Compound; Symmetry; Case; Theory; Remark; Result; expt.
alpha-quartz silicon dioxide; P3_121; -; GW (G0W0@PBE); -; calculated bandgap energy 8.8 eV; band gap 9.0 eV (quartz, approximate)
GaIn2As2Sb; P-3m1; -1.6% isotropic strain within the (0001) plane; DFT (r2SCAN); without LO-TO splitting; highest-frequency Γ mode without LO–TO splitting 151 cm⁻¹; -
α-LiFeO2-type lithium indate; -; +1.5% isotropic strain within the (001) plane; PBEsol+D3(BJ); -; average volume per atom 11 Å3/atom; -
GST-124; -; isolated sheet; DFT (PBEsol); -; conduction-band effective mass 0.11 m0; -